DFT results

| formula | space group | system | experiment | method | remark | result |
|---|---|---|---|---|---|---|
| ordered Ir₂Si₀.₅Ge₀.₅ | No. 31 | +5.4% shear strain between [100] and [001] | - | PET-MAD-S 1.6 (machine-learned potential) | - | E_strained − E_unstrained 13.70 meV/atom; τ_shear 5.778 GPa |
| CrHgO₂ | No. 166 | spins parallel | - | r²SCAN | - | magnetization M 0.60 Bohr magnetons per atom |
| NbMoC₂ | No. 174 | - | - | GGA-PBEsol | doubtful: the average over energy may be far from the value at the Fermi level itself, and can even change the other way | DOS within ~0.4 eV of E_F 0.563 states/eV per atom |
| TlBiSTe | R3m | on the lattice of KBiSTe | - | GGA-PBEsol | - | elastic tensor component C33 27.83 GPa; elastic tensor component C44 19.00 GPa; VRH Poisson's ratio 0.238; isotropic aggregate V_P 2.520 km/s; aggregate shear-wave velocity V_S 1.478 km/s; Debye temperature from elastic constants 155.2 K |
| NpPt | No. 63 | +3% biaxial strain in the (001) plane | - | GGA-PBEsol | - | d_max from Pt to its first coordination shell 3.174 angstrom; lattice strain perpendicular to the (001) planes -4.400 % |
| TiVNi₂Si₄ | No. 123 | P4/mmm order with 67% unlike pairs | - | GGA-PBEsol | - | DOS within ~0.4 eV of E_F 0.605 states/eV per atom; total energy with respect to the P4/mmm configuration with 33% unlike-atom pairs 2.744 meV/atom |
| Ta₂TiSiC₄ | No. 156 | - | - | GGA-PBEsol | - | DOS within ~0.2 eV of E_F 0.456 states/eV per atom |
| LiMgPtAs | No. 216 | - | - | HSE | - | DOS within ~0.2 eV of E_F 0.101 states/eV per atom |
| WSe2 | P-6m2 | - | WSe2 (2H, P63/mmc): smallest direct gap 1.78 eV (single crystal, 117 K, A exciton series limit, n = 2 to 5, thickness above 200 nm, exciton absorption series) | evGW@r²SCAN | - | calculated direct gap E_g,dir 2.354 eV |
| MgSc2SiO6 | P-6m2 | - | - | SevenNet-0 (machine-learned potential) | - | elastic tensor component C44 100.7 GPa; VRH Poisson's ratio 0.387 |
| ordered Sn₀.₂₅Ge₀.₇₅Te | No. 166 | - | - | LDA | - | calculated E_gap 0.18 eV |
| CaIrP | No. 26 | - | - | PET-OMat-S (machine-learned potential) | - | Debye temperature from elastic constants 275.6 K |
| BaSr2Ca3 | P4/mmm | +2% biaxial strain in the (100) plane, other dimensions held | - | r²SCAN+D3(BJ) | - | calculated E_gap 0.00 eV |
| MgSc₂SnN₄ | No. 25 | - | - | WC | - | calculated direct gap E_g,dir 0.508 eV |
| MnAg₃ | No. 123 | - | - | GGA-PBEsol | - | mean atomic volume 16.3 Å^3/atom |
| AlO | No. 44 | - | - | r²SCAN | - | hole effective mass (harmonic mean over directions) 1.377 m_e; shear modulus (VRH average) 47.82 GPa; isotropic Young's modulus in the Voigt–Reuss–Hill (VRH) scheme 125.9 GPa; VRH Poisson's ratio 0.317; isotropic aggregate V_P 8.521 km/s |